First-principles data

At the r²SCAN level, FeHf2B2 [P4/mbm] shows an avg. Bader vol. (Hf) of 12.0 Å3, an avg. Bader vol. (Fe) of 13.8 Å3 and an avg. Bader vol. (B) of 11.6 Å3.
At the r²SCAN level, In6RuMg12 [R-3] shows an avg. Bader vol. (Mg) of 9.7 Å3, an avg. Bader vol. (Ru) of 38.7 Å3 and an avg. Bader vol. (In) of 43.1 Å3.
According to r²SCAN, RuMg2Na3O6 [C2/m] has an avg. Bader vol. (Na) of 7.6 Å3, an avg. Bader vol. (Mg) of 4.6 Å3, an avg. Bader vol. (Ru) of 10.0 Å3 and an avg. Bader vol. (O) of 14.3 Å3.
According to r²SCAN, Al2Zn9Ba [I4_1/amd] has an avg. Bader vol. (Ba) of 24.4 Å3, an avg. Bader vol. (Zn) of 17.1 Å3 and an avg. Bader vol. (Al) of 12.9 Å3.
According to r²SCAN, Y6CoRh2 [P21/c] has an avg. Bader vol. (Y) of 20.9 Å3, an avg. Bader vol. (Co) of 27.9 Å3 and an avg. Bader vol. (Rh) of 37.5 Å3.
At the r²SCAN level, PtCuPSe2 [Cmc2_1] shows an avg. Bader vol. (Cu) of 14.0 Å3, an avg. Bader vol. (Pt) of 18.3 Å3, an avg. Bader vol. (P) of 15.4 Å3 and an avg. Bader vol. (Se) of 22.5 Å3.
According to r²SCAN, Rh5Ba2As4 [Fmmm] has an avg. Bader vol. (Ba) of 25.1 Å3, an avg. Bader vol. (Rh) of 19.2 Å3 and an avg. Bader vol. (As) of 18.9 Å3.
According to r²SCAN, SnNiHo [Pnma] has an avg. Bader vol. (Ho) of 16.7 Å3, an avg. Bader vol. (Ni) of 18.1 Å3 and an avg. Bader vol. (Sn) of 24.8 Å3.
At the r²SCAN level, Pd3Ba2P3 [Immm] shows an avg. Bader vol. (Ba) of 23.8 Å3, an avg. Bader vol. (Pd) of 19.8 Å3 and an avg. Bader vol. (P) of 19.8 Å3.
According to r²SCAN, CaAu4Al2 [I4/mmm] has an avg. Bader vol. (Ca) of 12.6 Å3, an avg. Bader vol. (Au) of 24.3 Å3 and an avg. Bader vol. (Al) of 8.9 Å3.
According to r2SCAN+rVV10, ordered RbMg0.5Cd0.5Cl3 [R-3m] has an avg. Bader vol. (Rb) of 28.9 Å3, an avg. Bader vol. (Mg) of 5.4 Å3, an avg. Bader vol. (Cd) of 15.1 Å3 and an avg. Bader vol. (Cl) of 31.4 Å3.
At the r2SCAN+rVV10 level, MgTl2GeSe4 [I-42m] shows an avg. Bader vol. (Tl) of 27.3 Å3, an avg. Bader vol. (Mg) of 6.9 Å3, an avg. Bader vol. (Ge) of 15.3 Å3 and an avg. Bader vol. (Se) of 33.8 Å3.